(11-20) Na6SbBi surface [P-6m2], 10.7 Å film / DFT-LDA / valence band maximum below the vacuum level 3.70 eV
GaAs, (10-10)-oriented film, about 10 Å thick, with P for the outermost As / HSE06@PBE / valence band maximum below the vacuum level 5.55 eV
Si2GeN4 [P21/m], (010) surface, 7.5 Å film / GGA-PBE / valence band maximum below the vacuum level 5.82 eV
SnSi [Pmma], (100) surface, 4.2 Å film, hydrogen-capped / PBE+D3(BJ) / valence band maximum below the vacuum level 4.98 eV
WSTe [P-3m1], two-dimensional structure, 3 layers / GGA-PBE (remark: doubtful) / valence band maximum below the vacuum level 4.94 eV
Si4H, sheet / r²SCAN / valence band maximum below the vacuum level 4.91 eV
(110) Cs2NaScF6 surface [Fm-3m], 6.1 Å film / GGA-PBE / valence band maximum below the vacuum level 7.31 eV
Mo3SSe5 [Cm], two-dimensional structure, 2 layers / optB88-vdW (remark: doubtful) / valence band maximum below the vacuum level 4.90 eV
(11-20) PbSnSeTe surface [R3m], 4.5 Å film / GGA-PBE / valence band maximum below the vacuum level 4.73 eV
Bi2Sb2SeTe5, two-dimensional structure / HSE / valence band maximum below the vacuum level 5.40 eV
(010) Cd2ZnS2Se surface [Imm2], 4.1 Å film / GGA-PBE / valence band maximum below the vacuum level 5.56 eV
(110) YAl2N3 surface [Cmc2_1], 15.0 Å film / GGA-PBEsol / valence band maximum below the vacuum level 3.80 eV
romarchite (SnO), two-dimensional structure, 2 layers / optB88-vdW / valence band maximum below the vacuum level 4.75 eV [lab value: SnO (P4/nmm): ionisation energy 4.65 eV (film, p-type, measured in air, photoelectron spectroscopy in air)]
(010) In3PSb2 surface [Imm2], 20.1 Å film / r²SCAN / valence band maximum below the vacuum level 4.76 eV
(111) Cs2SnI6 double perovskite surface, 20.9 Å film / r²SCAN / valence band maximum below the vacuum level 5.98 eV [lab value: Cs2SnI6 (Fm-3m): ionisation energy 5.92 eV (approximate value, X-ray photoelectron spectroscopy)]
BiSbSe3, two-dimensional structure / GGA-PBE / valence band maximum below the vacuum level 5.74 eV
MgCd2SeTe2 [P3m1], (11-20) surface, 8.9 Å film / r²SCAN / valence band maximum below the vacuum level 5.79 eV
PbBr2 [Pnma], two-dimensional structure, 2 layers / rev-vdW-DF2 / valence band maximum below the vacuum level 7.08 eV
(100) HfTiO4 surface [P-42_1m], 4.7 Å film / AM05 / valence band maximum below the vacuum level 7.57 eV
MgCdZn2S4 [Cm], (010) surface, 9.8 Å film / DFT-LDA / valence band maximum below the vacuum level 6.41 eV
AlSe [C2/m], two-dimensional structure, 2 layers / rev-vdW-DF2 / valence band maximum below the vacuum level 5.23 eV
(11-20) InGa2Al2As5 surface [R3m], 8.1 Å film / GGA-PBEsol / valence band maximum below the vacuum level 5.14 eV
CuPt-ordered Ga2PAs [R3m], (11-20) surface, 5.9 Å film / HSE06@PBE / valence band maximum below the vacuum level 5.54 eV
(010) SnSi3 surface [Fmm2], 4.8 Å film, hydrogen-capped / GGA-PBEsol / valence band maximum below the vacuum level 4.95 eV